Calculated properties

optB88-vdW//rev-vdW-DF2 gives the reaction MoBr* + H* → Mo* + HBr* on Mo(110) (remark: this method puts whole depositions too far uphill) a reaction energy E_rxn, non-interacting separate adsorbates of 2.27 eV.
r2SCAN+rVV10//rev-vdW-DF2 gives cyclo[CH(CH3)CH2CH2CH2CH2]* → cyclo[C(CH3)CH2CH2CH2CH2]* + H* on Ru(0001) (remark: not checked against measurements) a reaction energy E_rxn, non-interacting separate adsorbates of -0.14 eV.